## As2S3, sheet, +2% uniaxial strain in its plane, at right angles to a shortest lattice vector
DFT (PBEsol) results
lowest zone-center optical phonon frequency (negative if imaginary): 36.20 cm⁻¹